[HSE06 on r²SCAN geometries] InGaZnO₄ in the amorphous phase, O atom (bonded to 1 In, 1 Ga and 2 Zn; 3.12 Å from the defect) at an O vacancy (charge +2; the missing O was bonded to 1 In and 2 Ga; nearest metals Ga at 1.9 Å, Ga at 2.2 Å, In at 2.3 Å, Zn at 2.8 Å and Zn at 2.9 Å) (remark: such values missed their lab check; a learned potential made the glass): ¹⁷O NMR quadrupolar coupling parameter C_Q = -2.60 MHz